Simulation summary

formula; space group; case; method; remark; result
aqueous [Cu(C2H7NO)(H2O)4]²⁺; -; "octahedral, doublet, ligand bound by 1 alcohol OH and 1 amine N, protonated at coordinated alcohol O; ligand, in any protonation state: ethanolamine"; B3LYP-D4/C-PCM with no outer waters; -; "internuclear distance between the most positively charged H and the O bonded to it 0.972 angstrom; ZPE 521.4 kJ mol⁻¹; CN(Cu) 6"
SiC; P63mc; C primary knock-on atom (PKA), 4H polytype, PKA on one of the inequivalent sites with 4 Si nearest neighbors, 192-atom supercell at 0 K, recoil toward a bonded neighbor about 3° off that bond axis, 3° from the closest bond direction, 68° from the c axis, impact parameter 0.1 Å with the Si atom 1.9 Å ahead, single trajectory at a PKA energy of 42.8 eV; r2SCAN molecular dynamics; -; "recoil atom kinetic energy after 2.15 fs 35.06 eV; recoil atom kinetic energy after 3.47 fs 16.20 eV; recoil atom kinetic energy after 5.03 fs 0.38 eV; recoil atom kinetic energy after 7.04 fs 7.65 eV; recoil atom kinetic energy after 11.04 fs 12.09 eV; recoil atom kinetic energy after 15.87 fs 11.08 eV"
asymmetric 55.9° tilt grain boundary about [110], (-1 1 11)/(-7 7 5) in bcc Mo; -; -; r2SCAN; -; "excess volume per unit area 0.25 angstrom; d_min(Mo-Mo) 2.41 angstrom"
alpha-cristobalite SiO2 (101) surface, single silanol coverage 4.9 /nm²; -; reaction O-H* + NiCp2 → O-Ni(C5H5)* + CpH (first ligand exchange), 1.63 nm² surface cell; RPBE//r2SCAN+rVV10; "r2SCAN+rVV10 missed its lab check on barriers; its electronic state is in doubt"; barrier for the back reaction of the adsorbed products 0.65 eV
F on O's site in amorphous InGaZnO4; -; at an O site originally bonded to In at 2.05 Å, In at 2.06 Å, In at 2.12 Å, Fermi level at the conduction band minimum, against ½F2 and ½O2; HSE06; "a learned potential made the glass; not checked against measurements; one site in one model"; formation energy of the defect in the +1 charge state -0.74 eV
bixbyite In2O3; -; substitutional scandium on the indium site (ScIn), In site, CN = 6 (O), d_avg = 2.19 Å, M = 1 μB (q = +1), 0 μB (q = 0); HISS; such values missed their lab check; "energy of the effective phonon mode at charge +1, 1D configuration coordinate for the +1/0 transition 28 meV; relaxation energy in charge state 0, from the equilibrium geometry of charge state +1 1.44 eV; Huang–Rhys factor in charge state 0, starting from the geometry of charge state +1 38; energy of the effective phonon mode at charge 0, 1D configuration coordinate for the +1/0 transition 35 meV; PL FWHM (0 K, electron capture, initial charge +1) 0.54 eV"
aqueous Si–O cleavage intermediate of Si(OSiH3)(OH)2-OSiH3 (cluster model for SiO2) with HF as the attacking reagent; -; "no further explicit waters, etchant at 1 mol/L, associative path; at this point: adduct"; B3LYP-D4/C-PCM; -; "Si(central)–O(leaving) bond length 1.637 angstrom; new-bond length d(Si–F) 1.682 angstrom; angle between the newly bound group and the leaving group at the reaction center 97 °"
amorphous HfO2 on amorphous In3GaZn2O8; -; "O atom (bonded to 1 Zn at 1.94 Å, 1 Hf at 2.09 Å and 1 In at 2.22 Å; 1.5 Å into the amorphous In3GaZn2O8 from the interface) in a stack"; PBEsol ΔSCF on HSE06 geometries; "atoms' shifts narrowly missed their lab check; one small model of the interface"; "EB − ⟨EB⟩ for O 1s (average taken inside the amorphous In3GaZn2O8) -0.51 eV; initial-state shift ΔEB of the O 1s level relative to its mean in the interior of the amorphous In3GaZn2O8 -0.43 eV; core-hole screening contribution to the O 1s shift with respect to the average line in the interior of the amorphous In3GaZn2O8 -0.08 eV"